Computed values

Task: estimate the ωB97M-V//r2SCAN+rVV10 result for isopropoxodimethylaluminium adsorbed on a full inhibitor layer of aniline (bound by aniline + OH* → C6H6N* + H2O; 4.5 per nm²), less one molecule per cell, on amorphous Al2O3 with 7.2 OH per nm² (1.11 nm² cell) (remark: not checked against measurements; one patch of a glass that a learned potential made; the slab has a lower form).
Answer: energy of molecular adsorption, with negative values meaning bound -1.18 eV

Task: estimate the optB88-vdW//r2SCAN+rVV10 result for RuO4 adsorbed on a full inhibitor layer of thiophene (bound by thiophene → C4H4S*; 2.5 per nm²), less one molecule per cell, on clean Ru(0001) surface (surface cell area 1.57 nm²) (remark: not checked against measurements).
Answer: energy of molecular adsorption, with negative values meaning bound -3.40 eV

Task: estimate the ωB97M-V//r2SCAN+rVV10 result for H2O adsorbed on a full inhibitor layer of acetic acid (bound by AcOH + OH* → C2H3O2* + H2O; 3.4 per nm²) on a-SiO₂ with an OH site density of 4.1 sites/nm² (surface cell area 1.45 nm²) (remark: r2SCAN+rVV10 missed its lab check on layers' densities and losses; one patch of a glass that a learned potential made; the slab has a lower form).
Answer: energy of molecular adsorption, with negative values meaning bound -0.54 eV

Task: estimate the r2SCAN+rVV10 result for (cyclopentadienyl)trimethoxohafnium adsorbed on a full inhibitor layer of (dimethylamino)trimethylsilane (bound by SiMe3(NMe2) → SiC5H14N* + ½ H2; 2.0 per nm²) on clean W(110) surface (surface cell area 1.48 nm²) (remark: not checked against measurements).
Answer: energy of molecular adsorption, with negative values meaning bound -0.70 eV

Q: What does optB88-vdW//r2SCAN+rVV10 give for tricarbonyl(trimethylenemethane)ruthenium adsorbed on a full inhibitor layer of butylphosphonic acid (bound by BuPO3H2 → PC4H10O3* + ½ H2; 5.4 per nm²), less one molecule per cell, on clean Cu(111) surface (surface cell area 1.48 nm²) (remark: not checked against measurements; the reference layer relaxed to a lower form)?
A: The energy of molecular adsorption, with negative values meaning bound is -0.58 eV.

Task: estimate the optB88-vdW//r2SCAN+rVV10 result for bis(ethylbenzene)molybdenum adsorbed on a full inhibitor layer of butanethiol (bound by BuSH → C4H9S* + ½ H2; 5.6 per nm²), less one molecule per cell, on clean TiN(100) (surface cell area 1.78 nm²) (remark: not checked against measurements; a structure isn't fully relaxed; its electronic state is in doubt; the reference layer relaxed to a lower form).
Answer: energy of molecular adsorption, with negative values meaning bound -0.96 eV

Q: What does rev-vdW-DF2//r2SCAN+rVV10 give for tricarbonyl(trimethylenemethane)ruthenium adsorbed on a full inhibitor layer of (dimethylamino)trimethylsilane (bound by SiMe3(NMe2) + H* → SiC3H9* + C2H7N; 2.7 per nm²) on amorphous WO3 with 4.1 OH per nm² (a model of tungsten's native oxide) (1.46 nm² cell) (remark: not checked against measurements; one patch of a glass that a learned potential made)?
A: The energy of molecular adsorption, with negative values meaning bound is -0.42 eV.

Q: What does rev-vdW-DF2//r2SCAN+rVV10 give for (cyclopentadienyl)tris(dimethylamido)hafnium adsorbed on a full inhibitor layer of benzenethiol (bound by PhSH + NH2* → C6H5S* + NH3; 3.4 per nm²), less one molecule per cell, on non-crystalline Si₃N₄ with 4.3 surface NH₂ and 4.3 surface NH per square nanometer (surface cell area 1.16 nm²) (remark: not checked against measurements; one patch of a glass that a learned potential made; the slab has a lower form)?
A: The energy of molecular adsorption, with negative values meaning bound is -0.78 eV.